[mBEEF] RuCo₃(10-10) [P-3m1], 11.1 Å thick film: electron work function = 4.76 eV
[r²SCAN] YNiCu, (110) thin film, slab thickness of about 9 Å, indexed in the ordered cell, Cu atoms nearest the surface replaced with Zn: electron work function = 3.52 eV
[r²SCAN+D3(BJ)] Y₄SeS₂(10-11) [R-3m], 16.6 Å thick film: electron work function = 3.45 eV
[HSE06] Mg₂Ir₃Sb, (10-10) thin film, slab thickness of about 8 Å, indexed in the ordered cell, Mg atoms nearest the surface replaced with Zn: electron work function = 4.85 eV